DFT results

At the rev-vdW-DF2//r2SCAN+rVV10 level, the removal of one surface atom as GeBr(g) on Si0.5Ge0.5(100)-(2×1), with one H on each dimer atom, after replacing 4.9 H per nm² by Br (1.23 nm² cell) (remark: not checked against measurements; an upper bound; one random arrangement of the alloy) shows a removal energy at the easiest site found, with any ligands taken from the surface of 4.47 eV.
According to rev-vdW-DF2//r2SCAN+rVV10, the removal of one surface atom as SiF(g) on mixed H/F-terminated Si(111), made from the one-H-per-top-Si-atom surface by replacing 5.2 H per nm² with F (1.15 nm² surface cell) (remark: not checked against measurements; an upper bound) has a removal energy at the easiest site found, with any ligands taken from the surface of 5.55 eV.
According to RPBE//r2SCAN+rVV10, the removal of one surface atom as GeO(g) on initially bare Ge(100), with buckled dimers (p(2×2)), after adsorbing 1.6 O per nm² (1.28 nm² cell) (remark: not checked against measurements; a rebuilt layer, which a real surface needn't reach; an upper bound) has a removal energy at the easiest site found, with any ligands taken from the surface of 2.15 eV.
According to r2SCAN+rVV10, the removal of one surface atom as Ni(g) on bare NiAl(110) surface (0.92 nm² surface cell) (remark: not checked against measurements; an upper bound) has a removal energy at the easiest site found, with any ligands taken from the surface of 5.87 eV.
According to RPBE//r2SCAN+rVV10, the removal of one surface atom as GaBr3(g) on OH-terminated β-Ga<sub>2</sub>O<sub>3</sub>(010) (5.8 terminal and 5.8 bridging groups per nm²) after exchange of 8.7 OH groups per nm² for bromine (1.37 nm² surface cell) (remark: not checked against measurements; a rebuilt layer, which a real surface needn't reach; an upper bound) has a removal energy at the easiest site found, with any ligands taken from the surface of -0.06 eV.
According to r2SCAN+rVV10, the removal of one surface atom as ZrF4(g) on hydroxylated monoclinic ZrO<sub>2</sub>(-111) with a bridging OH coverage of 4.5 per nm², in which 4.5 OH per nm² have been replaced by F (1.33 nm² surface cell) (remark: not checked against measurements; an upper bound) has a removal energy at the easiest site found, with any ligands taken from the surface of 8.41 eV.
According to RPBE//r2SCAN+rVV10, the removal of one surface atom as GaBr3(g) on initially clean a-InGaZnO<sub>4</sub> after O → 2 Br exchange at 6.0 O sites per nm² (1.16 nm² surface cell) (remark: not checked against measurements; a rebuilt layer, which a real surface needn't reach; an upper bound; one patch of a glass that a learned potential made) has a removal energy at the easiest site found, with any ligands taken from the surface of 1.29 eV.
At the r2SCAN+rVV10 level, the removal of one surface atom as Cu(g) on initially bare Cu(111), after adsorbing 4.6 Cl per nm² (0.66 nm² cell) (remark: not checked against measurements; an upper bound) shows a removal energy at the easiest site found, with any ligands taken from the surface of 4.63 eV.
According to r2SCAN+rVV10, the removal of one surface atom as Ni(g) on initially bare Ni(100), after adsorbing 1.0 N per nm² (0.96 nm² cell) (remark: not checked against measurements; an upper bound; its electronic state is in doubt) has a removal energy at the easiest site found, with any ligands taken from the surface of 5.70 eV.
At the RPBE//r2SCAN+rVV10 level, the removal of one surface atom as Rh(g) on Rh(100) + 13.9 O/nm² (adsorbed on the bare surface) (1.15 nm² surface cell) (remark: not checked against measurements; a rebuilt layer, which a real surface needn't reach; an upper bound; its electronic state is in doubt; r2SCAN+rVV10's magnetism here may be an artefact) shows a removal energy at the easiest site found, with any ligands taken from the surface of 6.56 eV.
At the rev-vdW-DF2//r2SCAN+rVV10 level, the removal of one surface atom as MgF2(g) on hydroxylated MgO(111), with 13.1 bridging OH per nm², after adsorbing 4.4 HF per nm² (0.92 nm² cell) (remark: not checked against measurements; a rebuilt layer, which a real surface needn't reach; an upper bound) shows a removal energy at the easiest site found, with any ligands taken from the surface of 6.98 eV.
At the RPBE//r2SCAN+rVV10 level, the removal of one surface atom as AlI3(g) on I adsorbed on clean RuAl(110), coverage 8.0 nm⁻² (1.00 nm² surface cell) (remark: not checked against measurements; an upper bound; r2SCAN+rVV10's magnetism here may be an artefact) shows a removal energy at the easiest site found, with any ligands taken from the surface of 1.06 eV.
According to rev-vdW-DF2//r2SCAN+rVV10, the removal of one surface atom as HfF4(g) on m-HfO<sub>2</sub>(-111), initially bare, θ(HF) = 5.3 nm⁻² (1.31 nm² surface cell) (remark: not checked against measurements; a rebuilt layer, which a real surface needn't reach; an upper bound) has a removal energy at the easiest site found, with any ligands taken from the surface of 6.29 eV.
According to rev-vdW-DF2//r2SCAN+rVV10, the removal of one surface atom as Ti(g) on formerly bare TiN(100) after exchanging 2.8 N per nm² for F at 3 F per N (0.71 nm² surface cell) (remark: not checked against measurements; a rebuilt layer, which a real surface needn't reach; an upper bound) has a removal energy at the easiest site found, with any ligands taken from the surface of 7.51 eV.
At the HSE06//r2SCAN+rVV10 level, the removal of one surface atom as InBr3(g) on surface obtained from the bare (111) face of bixbyite-structured In<sub>2</sub>O<sub>3</sub> by exchanging 6.8 O per nm² for 2 Br apiece (1.78 nm² surface cell) (remark: not checked against measurements; a rebuilt layer, which a real surface needn't reach; an upper bound) shows a removal energy at the easiest site found, with any ligands taken from the surface of 0.31 eV.
At the r2SCAN+rVV10 level, the removal of one surface atom as SiCl4(g) on rearranged NH<sub>2</sub>- and NH-terminated amorphous Si<sub>3</sub>N<sub>4</sub> surface at an adsorbed HCl coverage of 3.4 nm⁻² (1.16 nm² surface cell) (remark: not checked against measurements; a rebuilt layer, which a real surface needn't reach; an upper bound; one patch of a glass that a learned potential made) shows a removal energy at the easiest site found, with any ligands taken from the surface of 4.73 eV.
According to RPBE//r2SCAN+rVV10, the removal of one surface atom as WF6(g) on W(110) + 7.1 F/nm² (adsorbed on the bare surface) (0.85 nm² surface cell) (remark: not checked against measurements; an upper bound) has a removal energy at the easiest site found, with any ligands taken from the surface of 4.53 eV.
At the RPBE//r2SCAN+rVV10 level, the removal of one surface atom as ZnBr2(g) on Br-substituted, initially bare wurtzite ZnO(10-10) (3.0 O nm⁻² removed, 2 Br added per O removed) (1.34 nm² surface cell) (remark: not checked against measurements; a rebuilt layer, which a real surface needn't reach; an upper bound) shows a removal energy at the easiest site found, with any ligands taken from the surface of 1.22 eV.
At the RPBE//r2SCAN+rVV10 level, the removal of one surface atom as Al(g) on initially bare Al(100), after adsorbing 0.8 H per nm² (1.27 nm² cell) (remark: not checked against measurements; an upper bound) shows a removal energy at the easiest site found, with any ligands taken from the surface of 3.54 eV.
According to RPBE//r2SCAN+rVV10, the removal of one surface atom as GaCl3(g) on initially bare GaAs(110), after adsorbing 3.0 Cl per nm² (1.35 nm² cell) (remark: not checked against measurements; a rebuilt layer, which a real surface needn't reach; an upper bound) has a removal energy at the easiest site found, with any ligands taken from the surface of 2.51 eV.
According to rev-vdW-DF2//r2SCAN+rVV10, the removal of one surface atom as MoOF4(g) on Mo(110), with half a layer of O in threefold hollows (2×1), after adsorbing 21.5 F per nm² (1.12 nm² cell) (remark: not checked against measurements; a rebuilt layer, which a real surface needn't reach; an upper bound) has a removal energy at the easiest site found, with any ligands taken from the surface of 2.22 eV.
According to RPBE//r2SCAN+rVV10, the removal of one surface atom as TiF4(g) on rearranged form of fluorinated rutile TiO2(110), with terminal F and bridging F, after adsorbing 1.7 HF per nm² (1.15 nm² cell) (remark: not checked against measurements; a rebuilt layer, which a real surface needn't reach; an upper bound; sensitive to the slab's thickness) has a removal energy at the easiest site found, with any ligands taken from the surface of 0.30 eV.
According to RPBE//r2SCAN+rVV10, the removal of one surface atom as Ru(g) on Ru(0001) + 4.0 Br/nm² (adsorbed on the bare surface) (0.76 nm² surface cell) (remark: not checked against measurements; an upper bound) has a removal energy at the easiest site found, with any ligands taken from the surface of 7.16 eV.
At the r2SCAN+rVV10 level, the removal of one surface atom as H2O(g) on initially bare α-quartz SiO2(0001), closed by siloxane bridges, after adsorbing 4.9 HBr per nm² (1.44 nm² cell) (remark: not checked against measurements; a rebuilt layer, which a real surface needn't reach; an upper bound) shows a removal energy at the easiest site found, with any ligands taken from the surface of 1.05 eV.